Calculated properties

| Compound | System | Method | Remark | Result |
|---|---|---|---|---|
| ZnSe (F-43m) with P on 6.25% of the Se sites (1.4×10²¹ cm⁻³) | periodic array of neutral dopants, at the undoped r2SCAN lattice, no spin-orbit coupling | TASK on r2SCAN geometries | not checked against measurements | Fermi-surface spectral weight of the unfolded band 69 %; fraction of the band's weight on phosphorus at the Fermi surface 16 %; fraction of the band on the replaced host atom prior to doping, at the Fermi surface 4.8 % |
| 2H-MoTe<sub>2</sub> (space group P63/mmc) with V replacing 3.12% of the Mo atoms (4.1×10²⁰ cm⁻³) | periodically doped bulk layered solid, neutral dopants, cell held at the pristine r2SCAN+rVV10 size and shape, no spin-orbit interaction | r2SCAN on r2SCAN+rVV10 geometries | not checked against measurements | Fermi-surface spectral weight of the unfolded band 63 %; fraction of the band's weight on vanadium at the Fermi surface 11 %; fraction of the band on the replaced host atom prior to doping, at the Fermi surface 2.4 % |
| 2H-MoTe<sub>2</sub> (space group P63/mmc) with V replacing 2% of the Mo atoms (2.6×10²⁰ cm⁻³) | periodically doped bulk layered solid, neutral dopants, cell held at the pristine r2SCAN+rVV10 size and shape, no spin-orbit interaction | r2SCAN on r2SCAN+rVV10 geometries | not checked against measurements | Fermi-surface spectral weight of the unfolded band 70 %; fraction of the band's weight on vanadium at the Fermi surface 8.6 %; fraction of the band on the replaced host atom prior to doping, at the Fermi surface 1.4 % |